At the PBE+D3 level, Sn3SiC4 in P-43m (+0.8% biaxial strain in the (001) plane) shows a volume of 14.9 Å³/atom.
At the LDA level, CdSnGe2O7 in C2 shows an energy of formation of -1.77 eV/atom.
At the SevenNet-l3i5 (machine-learned potential) level, Zr3GeO8 in Amm2 shows an energy of formation of -2.78 eV/atom.
At the PBEsol level, MgZnO2 in R3m (biaxially strained by +1.2% in the (0001) plane) shows a lattice constant a of 3.273 Å, a lattice constant c of 15.57 Å, a density of 4.197 g/cm³, a mean distance to the nearest neighbour of 1.978 Å, a shortest distance from Mg to its first shell of neighbours of 1.979 Å and a longest distance from Mg to its first shell of neighbours of 1.982 Å.
At the PBE level, ZrSi3CGe3 in Pmm2 shows a density of states within about 0.2 eV of the Fermi level of 0.149 states/eV per atom.
According to LAK, Pd2TeSeS2 in Pc has a computed smallest direct gap of 1.220 eV.
According to PBE, CaTiPd4P4 in C2/m has an energy of formation of -0.66 eV/atom.
At the PW91 level, a two-dimensional structure of lead iodide shows an ionization energy of 6.53 eV.
According to MACE-MPA-0 (machine-learned potential), GaBP2 in R3m has a volume of 15.8 Å³/atom.
According to r2SCANh, Ba2TiSnO6 in P4/mmm has a computed band gap of 3.10 eV.
According to PET-OMAD-S (machine-learned potential), Hg2PBr in P3m1 has an energy of formation of -0.02 eV/atom.
In the lab, GeO2 (P42/mnm) shows a density of 6.239 g/cm³ (tetragonal, 298 K) and a = 4.39, c = 2.86 Å (rutile). According to PBE, tetragonal germanium dioxide has a density of 5.934 g/cm³, a mean distance to the nearest neighbour of 1.900 Å, a lattice constant a of 4.489 Å, a lattice constant c of 2.906 Å and a mean distance from the Ge site to its 6 nearest neighbours of 1.917 Å.